DFT results

Task: estimate the r²SCAN with spin–orbit coupling result for monoclinic Ni₆Pt₂Ge in C2/m, No. 12.
Answer: m_L(Pt) with the spin axis along [−0.28 0 1] 0.070 μB and Pt orbital moment for magnetization along the b axis 0.083 μB

Q: What does r2SCAN give for Y2ScC2 in C2/m?
A: The number of electrons in occupied 4d states per Y atom is 1.9, the number of electrons in occupied 3d states per Sc atom is 1.6, the number of electrons in occupied 2p states per C atom is 3.4 and the centre of gravity of the occupied C 2p states with respect to the top of the valence band is -1.37 eV.

Task: estimate the r2SCAN result for Fr3PbHg2F9 in P-3m1.
Answer: electric field gradient V_zz at Pb -0.29 ×10²¹ V/m², electric field gradient V_zz at Hg 0.45 ×10²¹ V/m², electric field gradient asymmetry η at the mercury nucleus 0.00, unsigned quadrupole coupling constant (QCC) of Hg 4.20 MHz and highest ν_NQR(Hg) 2.10 MHz

Task: estimate the r²SCAN with HSE06 band edges result for Ca_{V} in monoclinic Ca₂V₂O₇ (calcium pyrovanadate) in C2/m, No. 12 (in the growth that favours it most).
Answer: E_form at the VBM (q = +2) 1.18 eV, E_form at the VBM (q = +1) 2.65 eV, E_form at the VBM (q = 0) 5.86 eV and E_form at the VBM (q = -2) 10.37 eV

Q: What does r2SCAN give for monoclinic K₂CdP₂O₇ in C2/c, No. 15 (at 300 K)?
A: The a-axis κ_ph within one 100 nm crystallite is 1.4 W/(m·K), the intragrain lattice thermal conductivity along b for a grain size of 100 nm is 1.3 W/(m·K) and the lattice contribution to the thermal conductivity along c within one grain of size 100 nm is 1.4 W/(m·K).

Task: estimate the r2SCAN result for W3Lu on amorphous SiO2 (remark: a learned potential made the glass).
Answer: unrelaxed W_sep 2.135 J m-2

Task: estimate the r²SCAN with spin–orbit coupling result for monoclinic MnFeTe₄ in P2/m, No. 10.
Answer: m_L(Mn) with the spin axis along [1 0 −0.15] 0.061 μB and m_L(Fe) with the spin axis along [1 0 −0.15] 0.117 μB

Q: What does r²SCAN with spin–orbit coupling give for orthorhombic CdCr₂SeS₃ in Imm2, No. 44?
A: The Se orbital moment for magnetization along the b axis is 0.004 μB.

Task: estimate the r²SCAN with HSE06 band edges result for W_{Mn} in monoclinic AgMnO₄ (silver permanganate) in P2₁/c, No. 14 (in equilibrium with the phases into which the crystal would decompose).
Answer: ΔH_f (E_F = E_VBM + E_g/2) 0.45 eV

Task: estimate the r2SCAN result for olivine-type Mn₂SiS₄ in Pnma, No. 62.
Answer: magnon velocity (minimum) 2.6 km/s

Q: What does r²SCAN+rVV10 give for monolayer arsenene on 1T-TaSe2?
A: The shift of the vacuum level caused by the 2D overlayer is -0.157 eV.

Q: What does r²SCAN with spin–orbit coupling give for monoclinic Ba₂MnCrO₆ in C2/m, No. 12?
A: The MCA constant is 0.21 MJ/m³ and the MCA energy is 0.089 meV per magnetic atom.

Q: What does r2SCAN give for tetragonal PtAl₄Ge in P4/mmm, No. 123?
A: The electric field gradient V_zz at Pt is 7.90 ×10²¹ V/m² and the electric field gradient asymmetry η at the platinum nucleus is 0.00.

Task: estimate the r2SCAN result for the 197Au Mössbauer parameters of orthorhombic La₂RhAu in Amm2, No. 38.
Answer: quadrupole splitting ΔE_Q of Au -1.50 mm/s, electric field gradient V_zz at Au -12.8 ×10²¹ V/m² and electric field gradient asymmetry η at the gold nucleus 0.80

Q: What does r²SCAN with spin–orbit coupling give for monoclinic Mg₂CrSbO₆ in P2₁/m, No. 11?
A: The MCA constant is 0.049 MJ/m³ and the MCA energy is 0.031 meV per magnetic atom.

Q: What does r2SCAN give for tetragonal Cu₂HgO₄ in I4₁/a, No. 88?
A: The electric field gradient V_zz at Hg is -2.70 ×10²¹ V/m² and the electric field gradient asymmetry η at the mercury nucleus is 0.00.

Task: estimate the r2SCAN result for cubic Ca₆TiO₈ in Fm3̄m, No. 225.
Answer: polaron mass for electrons 7.1 mₑ

Q: What does HSE06 with spin–orbit coupling give for CB electrons in rhombohedral BiSb₃Te₆ in R3̄m, No. 166?
A: The Seebeck coefficient S at T = 900 K and doping concentration 1e+18 cm⁻³ is 38 μV/K and the Seebeck coefficient S at T = 900 K and doping concentration 1e+19 cm⁻³ is -4 μV/K.

Task: estimate the HSE06 result for N_{Se} in monoclinic LaSe₂ (lanthanum diselenide) in P2₁/c, No. 14 (site 4e at 0.5 0.68 0.38).
Answer: E(1−/0) - E_VBM 0.00 eV and E_CBM - E(1−/0) 0.68 eV

Q: What does r²SCAN with spin–orbit coupling give for Sc3VO in P4/mmm?
A: The MCA constant is -0.18 MJ/m³ and the MCA energy is -0.10 meV per magnetic atom.

Q: What does r²SCAN with spin–orbit coupling give for RbMn(SO4)2 in C2/m?
A: The m_L(Mn) with the spin axis along [1 −0.03 0.33] is -0.026 μB and the m_L(Mn) with the spin axis along [−0.26 0.18 1] is -0.004 μB.

Task: estimate the r2SCAN result for the 193Ir Mössbauer parameters of rhombohedral Ba₃SrIrO₆ in R3̄c, No. 167.
Answer: quadrupole splitting ΔE_Q of Ir -4.60 mm/s, electric field gradient V_zz at Ir -29.1 ×10²¹ V/m² and electric field gradient asymmetry η at the iridium nucleus 0.40

Task: estimate the HSE06 result for Ti4SnSe8 in R-3m.
Answer: calculated electronic band gap 0.21 eV

Task: estimate the r2SCAN result for PdPt4 in Immm.
Answer: electric field gradient asymmetry η at the palladium nucleus 0.13